Crystal, System, Method, Remark, Result
bare W(110), "reaction HfCpCl3 → Hf(C5H5)Cl2* + Cl* (HfCpCl3 = trichloro(cyclopentadienyl)hafnium) at a full inhibitor layer of aniline (bound by aniline → C6H6N* + ½ H2; 2.7 per nm²), 1.48 nm² cell", optB88-vdW//r2SCAN+rVV10, not checked against measurements, reaction energy (from the separated reactants to the adsorbed products) -0.72 eV
bare a-HfO2, "tricarbonyl(2,3-dimethylbutadiene)ruthenium adsorbed, 1.19 nm² cell", transition-state theory on HSE06-D3(BJ)//r2SCAN+rVV10, not checked against measurements; one patch of a glass that a learned potential made, Arrhenius activation energy of molecular desorption (250 °C) 1.25 eV; log10 of the rate constant of molecular desorption in s⁻¹ (150 °C) 3.8; log10 of the rate constant of molecular desorption in s⁻¹ (250 °C) 6.7; log10 of the rate constant of molecular desorption in s⁻¹ (350 °C) 8.6; log10 of the rate constant of molecular desorption in s⁻¹ (450 °C) 10.0
clean ruthenium (0001) surface, "reaction Si(OH)(OtBu)3 → C12H27O4Si* + H* (by O-H scission; Si(OH)(OtBu)3 = tris(tert-butoxy)(hydroxy)silane) at a full inhibitor layer of aniline (bound by aniline → C6H6N* + ½ H2; 1.9 per nm²), less one molecule per cell,, 1.57 nm² cell", optB88-vdW//r2SCAN+rVV10, not checked against measurements; an unconfirmed saddle, "transition-state energy (relative to the separated reactants) -1.79 eV; activation barrier (from the adsorbed state) 0.04 eV; shift of the transition-state energy by the inhibitor (inhibited less uninhibited surface, each at its best site) -0.70 eV"
clean copper (111) surface, "reaction RuO4 → RuO3* + O* at a full inhibitor layer of 1-octanethiol (bound by OctSH → C8H17S* + ½ H2; 6.1 per nm²), 1.48 nm² cell, gas at 10 Pa", transition-state theory on optB88-vdW//r2SCAN+rVV10, "not checked against measurements; from a constrained structure, not a true saddle; the top may be a constrained point on the way into the layer; with estimated vibrations", Arrhenius activation energy of the reaction from the adsorbed state (250 °C) 2.33 eV; log10 of the rate constant of the reaction from the adsorbed state in s⁻¹ (250 °C) -10.4; log10 of the reverse rate constant in s⁻¹ (250 °C) -5.0; log10 of the reaction probability per collision (250 °C) -19.3